Simulation summary

| Formula | Space group | Method | Remark | Alloy formation enthalpy from the R-3m parent compounds Co$_{3}$Ga$_{4}$ and Co$_{3}$Al$_{4}$ [meV/atom] |
|---|---|---|---|---|
| ordered Co$_{3}$Al$_{1.5}$Ga$_{2.5}$ | Pm | N12 | doubtful: it includes the strain energy of another functional's geometry | -1.776 |
| ordered Co$_{3}$Al$_{2.5}$Ga$_{1.5}$ | Pm | r²SCAN+rVV10 | doubtful: it includes the strain energy of another functional's geometry | -10.63 |